* nitrogen substituting for oxygen in amorphous InGaZnO4 with a low density of 4.75 g/cm³, site-averaged value: HSE06 (relaxed in HSE06) (remark: a learned potential made the glass; not checked against measurements, and a related check on crystals missed; the sites that gave a value needn't be typical) energy of the oxygen vacancy filling reaction with half a molecule of N2 (defect charge +2 unfilled and -1 filled, Fermi level at the conduction band minimum, negative if favoured) -0.51 eV